Simulation summary

When a Si vacancy near the interface of SiO2 on the polar faces of 4H-SiC (model 4) (site bound to 4 C in 4H-SiC, 3.8 Å from interface 2, where its (000$\bar{1}$) carbon face meets SiO$_2$) is calculated with HISS (remark: one site in one model; one charge is only metastable; the same calculation in HSE06 missed its lab check), the -3/-4 CTL referenced to the 4H-SiC VBM is 3.72 eV. When an O vacancy near the interface of Al2O3 on 4H-SiC(0001) (0.8 Å into the amorphous Al2O3 from interface 1, the Si face, (0001), of 4H-SiC against Al2O3, at a site bonded to 1 Al + 1 Si) is calculated with HSE06 (remark: one site in one model; a metastable level; includes a wider rearrangement of the stack; this method missed its lab check), the +1/0 CTL referenced to the 4H-SiC VBM is 1.04 eV, the +1/0 transition level below the CBM of 4H-SiC is 2.09 eV, the ε(+1/0) − E$_{VBM}$, a-Al$_2$O$_3$ is 2.74 eV and the E$_c$ − E(+1/0), amorphous Al$_2$O$_3$ is 2.70 eV.